Calculated properties

TlFeO4C (P2_1/c, No. 14) by r²SCAN+U → atomic volume 13.5 Å³ per atom
NbNiAg3O5 (P-1, No. 2) by r²SCAN+U → atomic volume 13.4 Å³ per atom
Fe3MnSrO7 (C2, No. 5) by HSE06 hybrid DFT → atomic volume 12.8 Å³ per atom
Ru2YO5 (Pnma, No. 62), non-spin-polarized by r²SCAN+rVV10 → atomic volume 10.8 Å³ per atom
Ru3Se5F2 (P2_1, No. 4) by r²SCAN+rVV10 → atomic volume 17.0 Å³ per atom
NbAg2O3 (P-3, No. 147) by r2SCAN meta-GGA → atomic volume 14.4 Å³ per atom
AgCoGe (Pnma, No. 62) by r2SCAN meta-GGA → atomic volume 14.4 Å³ per atom
SrMg4O5 (Cmcm) by r2SCAN meta-GGA → atomic volume 10.6 Å³ per atom
Sr2MoO4 (P21/c) by r²SCAN+U → atomic volume 14.4 Å³ per atom
BaBi2O5 (Cmcm) by r2SCAN meta-GGA → atomic volume 17.7 Å³ per atom
TiCa3O5 (R-3m, No. 166) by r2SCAN meta-GGA → atomic volume 13.6 Å³ per atom
VFe3O6 (Ibca, No. 73) by r²SCAN+U → atomic volume 10.4 Å³ per atom